a-In–Ga–Zn–O with cation ratio In:Ga:Zn = 5:1:3, O atom (bonded to 4 In; 2.29 Å from the defect) at interstitial H (charge -1; as H on metal; nearest metals In at 1.9 Å, In at 1.9 Å, In at 2.5 Å, In at 2.8 Å and Zn at 3.3 Å)
functional: r2SCAN
remark: such values missed their lab check; a learned potential made the glass; usually not the lowest form at this charge; the sign means little, as η is near 1
¹⁷O quadrupolar coupling constant C_Q: 3.30 MHz
EFG tensor asymmetry: 0.98

low-density amorphous structure of InGaZnO4 at 5.24 grams per cubic centimetre, O atom (bonded to 1 In, 1 Ga and 1 Zn at 1.82 to 2.09 Å) (the higher in coupling of 2 such), quenched, defect-free, sample ID 5
functional: HSE06 on r²SCAN geometries
remark: such values missed their lab check; a learned potential made the glass; the sign means little, as η is near 1
¹⁷O quadrupolar coupling constant C_Q: 5.70 MHz

a-In–Ga–Zn–O with cation ratio In:Ga:Zn = 2:1:2, O atom (bonded to 2 In and 2 Ga; 2.71 Å from the defect) at an O vacancy (charge 0; the missing O was bonded to 1 In and 2 Ga; nearest metals Ga at 1.2 Å, In at 1.9 Å, Ga at 2.1 Å, Ga at 3.3 Å and Zn at 3.4 Å)
functional: r2SCAN
remark: such values missed their lab check; a learned potential made the glass; it may ionize in a larger cell
¹⁷O quadrupolar coupling constant C_Q: -2.99 MHz
EFG tensor asymmetry: 0.79

amorphous In-Ga-O with In:Ga = 3:1, O atom (bonded to 2 In and 1 Ga; 3.65 Å from the defect) at interstitial H (charge -1; as a hydroxyl; nearest metals In at 2.6 Å, In at 2.8 Å, In at 2.8 Å, In at 2.9 Å and Ga at 3.0 Å)
functional: LAK on r²SCAN geometries
remark: such values missed their lab check; a learned potential made the glass; the structure isn't a minimum in HSE06; it may ionize in a larger cell; metals trap two of the electrons, and in HSE06 such forms are almost never as stable as charge +1; includes a lasting rearrangement of the glass
¹⁷O quadrupolar coupling constant C_Q: 3.83 MHz

amorphous In-Zn-O with In:Zn = 1:1, O atom (bonded to 2 In and 2 Zn at 1.95 to 2.19 Å), quenched, defect-free, sample ID 4
functional: LAK on r²SCAN geometries
remark: such values missed their lab check; a learned potential made the glass
¹⁷O quadrupolar coupling constant C_Q: -2.63 MHz

a-In–Ga–Zn–O with cation ratio In:Ga:Zn = 4:2:3, O atom (bonded to 1 Ga and 2 Zn at 1.82 to 1.96 Å), quenched, defect-free, sample ID 4
functional: HSE06 on r²SCAN geometries
remark: such values missed their lab check; a learned potential made the glass
¹⁷O quadrupolar coupling constant C_Q: 5.97 MHz

a-In–Ga–Zn–O with cation ratio In:Ga:Zn = 2:1:1, O atom (bonded to 3 In and 1 Zn; 3.13 Å from the defect) at an O vacancy (charge 0; the missing O was bonded to 2 In and 2 Zn; nearest metals Zn at 1.6 Å, In at 1.9 Å, In at 2.2 Å, Zn at 2.4 Å and In at 3.5 Å)
functional: r2SCAN
remark: such values missed their lab check; a learned potential made the glass
¹⁷O quadrupolar coupling constant C_Q: 1.53 MHz
EFG tensor asymmetry: 0.13

a-In–Ga–Zn–O with cation ratio In:Ga:Zn = 2:2:1, O atom (bonded to 1 In and 2 Ga; 3.73 Å from the defect) at interstitial H (charge -1; as a hydroxyl; nearest metals Zn at 2.4 Å, Ga at 2.5 Å, In at 2.5 Å, In at 3.0 Å and Ga at 3.2 Å)
functional: r2SCAN
remark: such values missed their lab check; a learned potential made the glass; it may ionize in a larger cell; metals trap two of the electrons, and in HSE06 such forms are almost never as stable as charge +1; the sign means little, as η is near 1
¹⁷O quadrupolar coupling constant C_Q: 4.02 MHz
EFG tensor asymmetry: 0.98

a-In–Ga–Zn–O with cation ratio In:Ga:Zn = 3:2:1, O atom (bonded to 2 In, 1 Ga and 1 Zn; 3.85 Å from the defect) at interstitial H (charge -1; as a hydroxyl; nearest metals Zn at 2.6 Å, Ga at 2.6 Å, In at 2.8 Å, Ga at 2.9 Å and Zn at 3.3 Å)
functional: r2SCAN
remark: such values missed their lab check; a learned potential made the glass; metals trap two of the electrons, and in HSE06 such forms are almost never as stable as charge +1; includes a lasting rearrangement of the glass
¹⁷O quadrupolar coupling constant C_Q: 2.02 MHz
EFG tensor asymmetry: 0.56

a-In–Ga–Zn–O with cation ratio In:Ga:Zn = 1:3:6, O atom (bonded to 2 Ga and 2 Zn; to 2 Ga and 1 Zn without the defect; 3.62 Å from the defect) at interstitial H (charge -1; as H on metal; nearest metals Ga at 1.7 Å, Zn at 1.8 Å, Ga at 2.2 Å, Ga at 2.6 Å and In at 3.5 Å)
functional: LAK on r²SCAN geometries
remark: such values missed their lab check; a learned potential made the glass; usually not the lowest form at this charge
¹⁷O quadrupolar coupling constant C_Q: -4.07 MHz

amorphous In-Ga oxide (In:Ga = 1:1), O atom (bonded to 3 In and 1 Ga; 3.60 Å from the defect) at an O vacancy (charge 0; the missing O was bonded to 2 In and 1 Ga; nearest metals In at 1.8 Å, In at 2.3 Å, Ga at 3.0 Å, Ga at 3.1 Å and Ga at 3.3 Å)
functional: r2SCAN
remark: such values missed their lab check; a learned potential made the glass
¹⁷O quadrupolar coupling constant C_Q: 3.22 MHz
EFG tensor asymmetry: 0.19

amorphous In-Ga-O with In:Ga = 1:2, O atom (bonded to 1 In and 3 Ga at 1.93 to 2.33 Å), quenched, defect-free, sample ID 2
functional: r²SCAN with semicore states
remark: such values missed their lab check; a learned potential made the glass
¹⁷O quadrupolar coupling constant C_Q: 2.54 MHz

a-In–Ga–Zn–O with cation ratio In:Ga:Zn = 1:1:4, O atom (bonded to 1 In and 3 Zn at 1.98 to 2.05 Å), quenched, defect-free, sample ID 3
functional: r2SCAN
remark: such values missed their lab check; a learned potential made the glass
¹⁷O quadrupolar coupling constant C_Q: 1.95 MHz
EFG tensor asymmetry: 0.49

amorphous In-Ga-Zn oxide (In:Ga:Zn = 1:2:1), O atom (bonded to 1 In and 2 Ga; 1.59 Å from the defect) at interstitial H (charge -1; as a hydroxyl; nearest metals Ga at 2.5 Å, Ga at 2.6 Å, Ga at 2.6 Å, In at 2.7 Å and Ga at 3.4 Å)
functional: r2SCAN
remark: such values missed their lab check; a learned potential made the glass; metals trap two of the electrons, and in HSE06 such forms are almost never as stable as charge +1; includes a lasting rearrangement of the glass
¹⁷O quadrupolar coupling constant C_Q: 3.35 MHz
EFG tensor asymmetry: 0.86

amorphous In-Zn oxide (In:Zn = 1:5), O atom (bonded to 1 In and 3 Zn; 2.71 Å from the defect) at interstitial H (charge -1; as H on metal; nearest metals Zn at 1.7 Å, Zn at 1.9 Å, In at 2.5 Å, Zn at 2.6 Å and Zn at 2.7 Å)
functional: HSE06 on r²SCAN geometries
remark: such values missed their lab check; a learned potential made the glass; usually not the lowest form at this charge
¹⁷O quadrupolar coupling constant C_Q: -2.37 MHz

a-In–Ga–Zn–O with cation ratio In:Ga:Zn = 2:3:1, O atom (neighbours Zn at 1.97 Å (which has 4 O), In at 2.10 Å (5 O), In at 2.29 Å (7 O), In at 2.34 Å (6 O); 2.83 Å from the defect) at interstitial H (charge -1; as H on metal; nearest metals Ga at 1.6 Å, In at 2.2 Å, Ga at 3.0 Å, Zn at 3.0 Å and Ga at 3.3 Å)
functional: r2SCAN
remark: such values missed their lab check; a learned potential made the glass; usually not the lowest form at this charge; includes a lasting rearrangement of the glass
¹⁷O quadrupolar coupling constant C_Q: 3.84 MHz
EFG tensor asymmetry: 0.24

amorphous Ga-Zn-O with Ga:Zn = 2:1, O atom (bonded to 2 Ga and 1 Zn at 1.81 to 2.00 Å), quenched, defect-free, sample ID 2
functional: HSE06 on r²SCAN geometries
remark: such values missed their lab check; a learned potential made the glass; the sign means little, as η is near 1
¹⁷O quadrupolar coupling constant C_Q: -3.45 MHz

a-In–Ga–Zn–O with cation ratio In:Ga:Zn = 1:3:2, O atom (bonded to 2 Ga and 1 Zn at 1.83 to 2.00 Å), quenched, defect-free, sample ID 4
functional: HSE06 on r²SCAN geometries
remark: such values missed their lab check; a learned potential made the glass
¹⁷O quadrupolar coupling constant C_Q: 5.85 MHz

a-In–Ga–Zn–O with cation ratio In:Ga:Zn = 3:1:1, O atom (neighbours In at 2.10 Å (which has 5 O), In at 2.12 Å (6 O), In at 2.12 Å (5 O); 2.23 Å from the defect) at an O vacancy (charge +2; the missing O was bonded to 3 In; nearest metals In at 2.2 Å, In at 2.2 Å, In at 2.7 Å, In at 3.4 Å and In at 3.6 Å)
functional: LAK on r²SCAN geometries
remark: such values missed their lab check; a learned potential made the glass; includes a lasting rearrangement of the glass
¹⁷O quadrupolar coupling constant C_Q: 4.85 MHz
EFG tensor asymmetry: 0.21

amorphous In-Zn-O with In:Zn = 1:3, O atom (bonded to 1 In and 3 Zn at 1.97 to 2.14 Å), quenched, defect-free, sample ID 3
functional: LAK on r²SCAN geometries
remark: such values missed their lab check; a learned potential made the glass
¹⁷O quadrupolar coupling constant C_Q: -2.10 MHz

amorphous In2O3, O atom (bonded to 3 In; 1.64 Å from the defect) at interstitial H (charge +1; as a hydroxyl; nearest metals In at 2.5 Å, In at 2.5 Å, In at 2.7 Å, In at 2.8 Å and In at 2.9 Å)
functional: LAK on r²SCAN geometries
remark: such values missed their lab check; a learned potential made the glass
¹⁷O quadrupolar coupling constant C_Q: 3.36 MHz

a-In–Ga–Zn–O with cation ratio In:Ga:Zn = 5:1:6, O atom (bonded to 2 In and 1 Zn; 2.89 Å from the defect) at interstitial H (charge +1; as a hydroxyl; nearest metals Zn at 2.6 Å, In at 2.7 Å, In at 2.7 Å, In at 2.9 Å and Zn at 2.9 Å)
functional: HSE06 on r²SCAN geometries
remark: such values missed their lab check; a learned potential made the glass
¹⁷O quadrupolar coupling constant C_Q: 4.89 MHz

a-In–Ga–Zn–O with cation ratio In:Ga:Zn = 4:1:1, O atom (bonded to 2 In, 1 Ga and 1 Zn; 3.92 Å from the defect) at interstitial H (charge +1; as a hydroxyl; nearest metals Zn at 2.4 Å, In at 2.5 Å, In at 2.6 Å, In at 2.7 Å and In at 2.7 Å)
functional: r2SCAN
remark: such values missed their lab check; a learned potential made the glass
¹⁷O quadrupolar coupling constant C_Q: 1.85 MHz
EFG tensor asymmetry: 0.58

a-In–Ga–Zn–O with cation ratio In:Ga:Zn = 3:1:2, O atom (bonded to 2 In and 1 Ga; 3.81 Å from the defect) at an O vacancy (charge +2; the missing O was bonded to 2 In and 1 Ga; nearest metals Ga at 2.4 Å, In at 2.6 Å, Ga at 3.2 Å, In at 3.3 Å and Zn at 3.4 Å)
functional: LAK on r²SCAN geometries
remark: such values missed their lab check; a learned potential made the glass; the sign means little, as η is near 1
¹⁷O quadrupolar coupling constant C_Q: 5.32 MHz